AM05 run on Y3PSb2 (space group P-3m1), (0001) plane strained biaxially by +1.5% finished: volume = 26.7 Å³/atom
PET-OMAD-S (machine-learned potential) run on Zn2Al3 (space group P-3m1) (remark: without LO-TO splitting) finished: highest zone-center phonon frequency = 250 cm-1
DFT (r2SCAN) run on Mg4ZnS2Se3 (space group I-4m2) finished: volume = 24.0 Å³/atom
MACE-MPA-0 (machine-learned potential) run on Au3CoZr2 (space group P4mm) finished: bulk modulus = 159 GPa
DFT (r2SCAN) run on NbTaLa2O8 (space group C2) finished: theoretical band gap = 4.22 eV
mBJ run on SnGe2SiO8 (space group Cmmm) finished: theoretical smallest direct gap = 3.621 eV
hybrid DFT (HSE06) run on Pb2CaSrTe4 (space group Imma), Imma chemical order, 46% hetero-pairs finished: formation energy = -1.15 eV/atom
MS2 run on GeSeTe, free-standing 2D crystal, +0.5% equibiaxial in-plane strain (remark: doubtful) finished: work function = 5.20 eV
PET-OMat-S (machine-learned potential) run on NiMn3S6 (space group R-3) finished: formation energy = -0.56 eV/atom
SG4 run on PtSnSe4 (space group Imma) (remark: doubtful: the gap is so narrow that the bands may be inverted) finished: hole mass (harmonic mean over directions) = 0.479 m_e
PET-OMat-S (machine-learned potential) run on Sn4AgNi2 (space group R-3m) finished: elastic constant C44 = 33.52 GPa, Poisson's ratio (Hill average) = 0.312, longitudinal speed of sound in a polycrystal = 3.793 km/s, transverse speed of sound in a polycrystal = 1.981 km/s, elastic Debye temperature = 241.1 K
v2-sregTM run on MnNi3Y2Ge4 (space group P-4m2), (001) plane strained biaxially by -2.4% finished: density of states within about 0.2 eV of the Fermi level = 0.541 states/eV per atom, largest spin moment on one atom = 3.117 μB